DFT results

Within SOGGA, rhombohedral LiSnAs (space group R$\bar{3}$m) is found to have a volume per atom of 21 Å³ per atom.